crystal	system	method	remark	shortest bond length Ru-Ru [Å]	longest bond length Ru-Ru [Å]	shortest bond length Ru-C (to the adsorbate) [Å]	longest bond length Ru-C (to the adsorbate) [Å]
Ru(0001) with a quarter monolayer of atomic oxygen adsorbed at hcp hollows in a (2×2) arrangement	surface Ru atom (bonded to 9 Ru, and to 2 C of the adsorbate; 1.1 Å below the adsorbate-free surface's top heavy atom; one of 2 alike) beside reacted PhSH (split into C6H5S (on O and Ru) and H (on Ru)), at a coverage of 0.99/nm²	r2SCAN+rVV10	other products may be lower	2.65	2.76	2.28	2.39